Computed values

Calculations on Co2Ta9S6 (P-62m) with r²SCAN yield a compression modulus of 138 GPa. Calculations on Sr₂MnFeO₆ (Fm3̄m) with r²SCAN+U yield a compression modulus of 149 GPa. Calculations on RuIr₂Zn (P4/mmm) with r²SCAN yield a compression modulus of 273 GPa. With r²SCAN, we obtain for Cu₃Ag (P4/nmm) a compression modulus of 142 GPa.